1. the gas-phase ligand exchange MoH3Cl + AlH3 → MoH4 + AlH2Cl: ωB97X-D3(BJ) r(Mo–Cl) of the reacting bond in the first reactant 2.23 angstrom, BO_Mayer(Mo–Cl) of the reacting bond in reactant 1 1.09, Hirshfeld charge of Mo in the first reactant 0.55 e, R_Al–H (reacting bond in reactant 2) 1.59 angstrom, Mayer bond order (MBO) of the reactive Al–H bond in the second reactant 0.95, Hirshfeld partial charge on the Al atom of the second reactant 0.49 e
2. exit-channel complex of the gas-phase Mo(CH$_{3}$)Cl$_{4}$ + Al(CH$_{3}$)$_{3}$ → Mo(CH$_{3}$)$_{2}$Cl$_{3}$ + Al(CH$_{3}$)$_{2}$Cl ligand exchange, doublet state: ωB97X-D3(BJ) molybdenum–chlorine distance for the bond that the reaction cleaves 2.62 angstrom, Mayer bond order of the Mo–Cl bond broken in the reaction 0.57, aluminum–carbon distance for the bond that the reaction cleaves 3.65 angstrom, Mayer bond order of the Al–C bond broken in the reaction 0.00, Mo-C bond distance (bond that forms during the reaction) 2.10 angstrom, Mayer bond order (MBO) of the Mo–C bond created during the reaction 1.12